Simulation summary

| Formula | Space group | System | Method | Remark | Result |
|---|---|---|---|---|---|
| carbon diffusing through bulk iridium | - | - | r2SCAN+rVV10 | the same calculation in r2SCAN missed its lab check | migration barrier of the interstitial C 1.61 eV |
| HfSiO₄ (hafnium silicate) | No. 141 | defect pair of nitrogen at the oxygen position and nitrogen at the oxygen position (N_O–N_O), charge +1, spin 1/2, about C1 symmetry, nucleus: Si with 3 O at 1.62 Å and 1 N at 1.76 Å, 2.56 Å from the atom with the most spin | hybrid DFT (HSE06) | a lower, rearranged state exists; the isotropic part lacks core polarization | principal ²⁹Si hyperfine value (smallest in size) -55.2 MHz; principal ²⁹Si hyperfine value (middle in size) -56.0 MHz; principal ²⁹Si hyperfine value (largest in size) -75.6 MHz |
| Mo vacancy near the interface of amorphous HfO₂ on monolayer MoS₂ | - | 3.1 Å from interface 2 on the monolayer MoS₂ side, 6-fold S-coordinated site | r2SCAN+rVV10 | one site in one model; the carrier is trapped on other atoms nearby; not converged with the cell's size; a broken-symmetry spin state; the same calculation in HSE06 missed its lab check | transition level above valence band of monolayer MoS2 (+2/+1) 0.71 eV |
| reaction SiH3CH3* → CH3* + SiH3* on Si-terminated PtSi(011) (axes b < a < c) precovered with 3.8 CH3 per nm² | - | 1.58 nm² surface supercell | optB88-vdW//rev-vdW-DF2 | not checked against measurements | reaction energy (each species adsorbed separately) -1.18 eV |